{"formula": "NiB", "sg": "I41/amd", "case": "(110) surface, 4.1 Å film", "xc": "r²SCAN", "mean distance to the nearest neighbour [Å]": 1.888, "distance between the film's outermost nuclei [Å]": 2.852, "shortest distance between two atoms [Å]": 1.759}